Compound  Space group  Method  Calculated band-gap energy [eV]
MgNi2Al  P63/mmc  DFT-HSE06  0.00